With r2SCAN meta-GGA, we obtain for Sn substituting for Tl in Tl [P63/mmc] (1 in 36) a density of states within about 0.4 eV of the Fermi level of 0.398 states/eV per atom.
With GGA-PBE, we obtain for an ordered In0.25Ga0.25Al0.5N(11-20) slab [P3m1] (slab thickness = 8.1 Å) an ionization potential of 5.5 eV.
With GGA-PBE, we obtain for the neutral Li interstitial (Li_i) in ordered Sc0.25In0.25Al0.5N [Pm] (32-site supercell, all Δμ = 0 relative to the elemental phases) a formation energy of 1.6 eV.
Calculations on WSiC2 [P63mc] with GGA-PBE (remark: without LO-TO splitting) yield a highest zone-center phonon frequency of 760 cm⁻¹.
With HSE06 hybrid DFT, we obtain for the (010) surface of Pb6SeS5 [C2/m] (19.2 Å film) a calculated smallest direct gap of 0.781 eV.
Calculations on a neutral vacancy on the Zn sublattice (V_Zn) in wurtzite zinc sulfide (-0.5% biaxial strain in the (0001) plane, 36-atom supercell) with RPBE (remark: doubtful: the moment doesn't fit the electron count, so bands are partly filled on this k-mesh) yield a calculated widest gap near the Fermi level of 2.534 eV and a calculated gap between filled and empty levels of 0.000 eV. Measurements on undoped ZnS (2H, P63mc) find a band gap of 3.91 eV (2 K, gap at Gamma).
Calculations on Sc2InCu3O6 [C2/m] with HSE06 hybrid DFT (remark: doubtful: it includes the strain energy of another functional's geometry) yield an energy of mixing from ScCuO2 and InCuO2 in the R-3m structure of 18.02 meV/atom.
Calculations on a neutral vacancy on the C sublattice (V_C) (next to 3 C and 1 Si) in SiC3 [R3m] (in-plane biaxial strain of -0.75%, (0001) orientation (pseudocubic {111}), 28-atom simulation cell) with PBE+D3 (remark: doubtful: the moment doesn't fit the electron count, so bands are partly filled on this k-mesh) yield a net spin moment of the cell of 0.707 μB and a largest spin moment on one atom of 0.126 μB.